First-principles data

Formula & Symmetry & Theory & Remark & Magnetic moment [μB/atom] & measured \\
\hline
braunite (Mn$_{7}$O$_{12}$Si) & - & r2SCAN+rVV10 & - & 1.45 & - \\
rubidium tetrachlorocuprate (Rb$_{2}$CuCl$_{4}$) & #64 & PBE0 & - & 0.14 & - \\
antiperovskite CMgNi$_{3}$ & - & vdW-DF3-opt2 & - & 0.00 & - \\
Ce3Al & P63/mmc & SCAN & - & 1.02 & - \\
TiMn2 & P63/mmc & HSE06+D3 & in its own antiferromagnetic order & 0.00 & - \\
rock-salt manganese monoxide & #225 & optB86b-vdW & in its own antiferromagnetic order & 0.00 & - \\
δ-molybdenum mononitride & #186 & AM05 & - & 0.00 & - \\
Ru2MnGe & Fm-3m & SCAN & in its own antiferromagnetic order & 0.00 & - \\
CuAu-I-type platinum manganese & - & rVV10 & in its own antiferromagnetic order & 0.00 & - \\
copper iron selenide (CuFeSe$_{2}$) & #111 & r2SCAN meta-GGA & in its own antiferromagnetic order & 0.00 & - \\
C15 LaRh2 & Fd-3m & DFT-LDA & - & 0.00 & - \\
uvarovite (Ca$_{3}$Cr$_{2}$O$_{12}$Si$_{3}$) & - & revPBE+D3 & in its own antiferromagnetic order & 0.00 & - \\
Tl-2212 (Tl2212) & - & optB88-vdW & - & 0.00 & - \\
B20 cobalt monosilicide & - & r2SCAN-L & - & 0.00 & - \\
C14 Os$_{2}$Sc & - & r2SCAN meta-GGA & - & 0.00 & - \\
A15 V3Si & Pm-3n & r2SCAN0 & - & 0.16 & - \\
pyrite-type rhodium diselenide & #205 & optB86b-vdW & - & 0.00 & - \\
CeIn$_{5}$Rh & #123 & LAK & in its own antiferromagnetic order & 0.00 & - \\
Ni3S4 & Fd-3m & DFT (PBEsol) & - & 0.00 & - \\
tetragonal dimanganese antimonide & - & DFT (PBEsol) & - & 0.53 & saturation moment per atom 0.633 μB \\
calcite-type nickel(II) carbonate & - & HSE06+D3 & D3 may have made this false; in its own antiferromagnetic order & 0.00 & - \\
corundum-type vanadium trioxide & - & r2SCAN+U & in its own antiferromagnetic order & 0.00 & - \\
cubic Laves phase Co$_{2}$Zr & - & r2SCAN meta-GGA & - & 0.68 & - \\
CsMnBr3 & P63/mmc & vdW-DF3-opt2 & in its own antiferromagnetic order & 0.00 & - \\